Computed values

Task: estimate the DFT-r2SCAN result for WSi (No. 198).
Answer: centre of the filled W d states -3.21 eV